Computed values

amorphous InGaZnO4 (cooled at 3 K/ps), O vacancy (charge +1; the missing O was bonded to 3 Ga; nearest metals Ga at 1.8 Å, Ga at 2.0 Å, Ga at 2.4 Å, Ga at 2.8 Å and Zn at 3.4 Å) by LAK on r2SCAN geometries (remark: not checked against measurements; a learned potential made the glass; this form is never the stable one in HSE06) => standard deviation of the full EPR spectrum due to In, Ga and H hyperfine splittings 62.5 mT, rms EPR linewidth ΔB_rms (whole pattern, In, Ga and H hyperfine structure, top-contributing nucleus left out) 7.1 mT, participation ratio (PR) of the spin density as a fraction of a roughly 170-atom cell 0.047
amorphous In-Ga-Zn-O (In:Ga:Zn = 1:1:2), O vacancy (charge +1; the missing O was bonded to 3 In and 1 Zn; nearest metals In at 2.0 Å, Zn at 2.0 Å, In at 2.4 Å, In at 2.8 Å and Zn at 3.7 Å) by HSE06 on r2SCAN geometries (remark: not checked against measurements; a learned potential made the glass; this form is never the stable one in HSE06) => standard deviation of the full EPR spectrum due to In, Ga and H hyperfine splittings 260.2 mT, rms EPR linewidth ΔB_rms (whole pattern, In, Ga and H hyperfine structure, top-contributing nucleus left out) 37.9 mT, participation ratio (PR) of the spin density as a fraction of a roughly 160-atom cell 0.060